First-principles data

WC run on AlGaInScO6 (space group R3, no. 146) (remark: doubtful: it includes the strain energy of another functional's geometry) finished: alloy formation enthalpy from the R-3 parent compounds In2GaAlO6 and Sc2GaAlO6 = 7.000 meV per atom